DFT-r2SCAN predicts that KAt in F-43m has a formation enthalpy of -1.6 eV atom⁻¹.